Calculated properties

Q: What does RPBE ΔSCF on r2SCAN+rVV10 geometries give for a surface W atom (bonded to 2 O and 10 W, and to O and Ru of the adsorbate; 1.0 Å below the adsorbate-free surface's top heavy atom; W-O 1.98 to 2.17 Å, W-W 2.76 to 3.37 Å, W-adsorbate O 2.13 Å, W-adsorbate Ru 2.59 Å) beside reacted RuO4 (split into O2Ru (on W) and 2 × O (on W)) on W(110), with half a layer of O in threefold hollows (2×1) (coverage 0.88 per nm²) (remark: its lab check passed, but had no case like this; other products may be lower)?
A: The W 4f7/2 BE (vs. E_F, one-point calibration to experiment) is 32.03 eV and the W 4f7/2 chemical shift referenced to the substrate's own W 4f7/2 line is 0.64 eV.